We ran HSE on NiRb2As2 [No. 63] and found that its calculated electronic band gap is 1.6 eV.